DFT results

Compound  Symmetry  Functional  Remark  Energy of mixing from Sr3Al2P4 and Sr3Al2As4 in the C2/c structure [meV/atom]
Sr₆Al₄As₅P₃  #1  DFT-LDA  doubtful: it includes the strain energy of another functional's geometry  -1.256